First-principles data

According to HISS, a neutral vacancy on the Ba sublattice in BaZnO₂ (barium zincate) (No. 63) (32-site supercell) has a calculated widest gap near the Fermi level of 3.666 eV, a calculated gap between filled and empty levels of 0.000 eV, a net spin moment of the cell of 2 μB and a largest spin moment on one atom of 0.674 μB. At the DFT (r2SCAN) level, Ti₃MoAl₂ (No. 65) shows a volume of 16 Å³ per atom. At the DFT (r2SCAN) level, Au substituting for Ru in URuGa₅ (No. 123) (25% Au-doped) (remark: not the ground state; doubtful) shows a density of states within about 0.4 eV of the Fermi level of 0.486 states/eV per atom, a spin polarisation near the Fermi level of 1.08 % and a largest spin moment on one atom of 2.379 μB. According to HISS, the Zr₂TaMoC₄ (112̄0) surface (No. 160) (8.0 Å thick layer) has a calculated band gap of 0.0 eV. At the DFT (PBEsol) level, the Cr₂ZnC (112̄0) surface (No. 166) (7.0 Å thick layer) shows a work function of 4.1 eV. According to hybrid DFT (HSE06), the (110) surface of Ba2HoNbO6 (Fm-3m) (11.9 Å film) has a largest spin moment on one atom of 3.937 μB. At the HSEsol level, Ir₄BiSb₃Se₄ (No. 146) shows a calculated band gap of 1.6 eV. At the DFT (r2SCAN) level, the SrCaGe (1 0 0) surface (No. 129) (22.0 Å thick layer) shows a mean distance to the nearest neighbour of 3.023 Å, a distance between the film's outermost nuclei of 20.52 Å and a shortest distance between two atoms of 2.866 Å. According to SOGGA, the LaCrSe₃ (0 1 0) surface (No. 62) (3.9 Å thick layer) has a work function of 4.8 eV. At the HISS level, Pb substituting for Ta in HfZrTaSi₆ (No. 3) (1 out of 4) shows a density of states within about 0.4 eV of the Fermi level of 0.242 states/eV per atom. At the MS-PBEl level, the (11-20) surface of CeAl2Ge2 (P-3m1) (8.5 Å film) (remark: doubtful) shows a net moment of 0.3 μB per atom. According to HISS, LaPdSn₂ (No. 63) has a calculated band gap of 0.0 eV.